Simulation summary

ZnRu$_{3}$Lu$_{2}$ in P6$_{3}$/mmc; r2SCAN; total magnetic moment per atom 0.32 μB/atom
LiK$_{2}$BO$_{3}$ in C2; PBE; total magnetic moment per atom 0.00 μB/atom
BeNb$_{2}$Ta$_{2}$B$_{3}$ in Pmm2; r2SCAN; total magnetic moment per atom 0.00 μB/atom
AlOHF$_{2}$ in I4$_{1}$22; PBE; total magnetic moment per atom 0.00 μB/atom
wurtzite MgTe in P6$_{3}$mc; r2SCAN; total magnetic moment per atom 0.00 μB/atom
NaCl-type RhH; PBE; total magnetic moment per atom 0.22 μB/atom
Sc$_{3}$BiCaTe$_{4}$ in P2/m; r2SCAN; total magnetic moment per atom 0.00 μB/atom
RhFe$_{3}$Ti$_{4}$ in Im$\bar{3}$m; r2SCAN; total magnetic moment per atom 0.14 μB/atom
Ti$_{2}$CsCl$_{7}$ in P2$_{1}$/m; r2SCAN; total magnetic moment per atom 0.00 μB/atom
ZnBaOTe in P3m1; HSE06; total magnetic moment per atom 0.00 μB/atom
La2CCl2 in R-3m; r²SCAN+rVV10; total magnetic moment per atom 0.00 μB/atom
VAg$_{2}$LiO$_{4}$ in Pmn2$_{1}$; r²SCAN+rVV10; total magnetic moment per atom 0.00 μB/atom
IrLi$_{7}$ in Fm$\bar{3}$m; r2SCAN; total magnetic moment per atom 0.00 μB/atom
La$_{4}$O$_{6}$F$_{2}$ in Cmm2; r2SCAN; total magnetic moment per atom 0.00 μB/atom
Co(OH)Cl in P63mc; r²SCAN+rVV10; total magnetic moment per atom 0.00 μB/atom
Ba$_{5}$O$_{8}$ in I4/mmm; r2SCAN; total magnetic moment per atom 0.00 μB/atom